Simulation summary

rock-salt MgO, iron at the magnesium position, charge 0, spin 2, about C2h symmetry, nucleus: Mg with 6 O at 2.06 to 2.11 Å, 4.21 Å from the atom with the most spin, mean of 4 alike by PBEsol on HSE06 geometries → quadrupole coupling eQVzz/h of ²⁵Mg -1.08 MHz, net spin on the atom (in its Voronoi cell) 0.005 electrons